PBEsol ΔSCF on r2SCAN+rVV10 geometries run on bare monoclinic HfO2(001), surface Hf atom (bonded to 6 O; 0.8 Å below the adsorbate-free surface's top heavy atom) beside intact adsorbed AlMe2Cl, coverage 0.95 per nm² (remark: its lab check passed, but had no case like this; the surface is metastable, as it has a lower form; a bond of the surface opens; less sure for a transition metal in a compound) finished: core-level Hf 4f7/2 binding-energy shift (relative to the substrate's own line) = 0.02 eV
HSE06 ΔSCF on r2SCAN+rVV10 geometries run on β-Si3N4(0001) with 6.0 F and 6.0 NH per nm², Hf atom (bonded to 4 O, and to F of the surface) of intact adsorbed Hf(OMe)4, coverage 0.67 per nm² (remark: not checked against measurements; at best metastable, as a reacted form is lower; less sure for a transition metal in a compound) finished: core-level Hf 4f7/2 binding-energy shift (relative to Hf bonded to 4 O in gaseous Hf(OMe)4) = -0.14 eV